DFT (PBEsol) gives GaNb₃N (Cmcm) a speed of sound (shear waves, polycrystal) of 3.479 km/s and a Debye temperature derived from elastic moduli of 477.3 K.
DFT (r2SCAN) gives Lu₃TeSe₂H₃ (R32) a speed of sound (shear waves, polycrystal) of 2.658 km/s and a Debye temperature derived from elastic moduli of 342.4 K.